DFT results

Within PBEsol on HSE06 geometries, Si on C's site next to Ti on Si's site in 4H-SiC (P63mc) (4H polytype, charge +1, spin 1/2, on the quasi-cubic site of C and the quasi-cubic site of Si, about C3v symmetry, nucleus: Si with 4 C at 1.89 to 1.90 Å, 3.36 Å from the atom with the most spin) is found to have a net spin on the atom (in its Voronoi cell) of 0.002 electrons.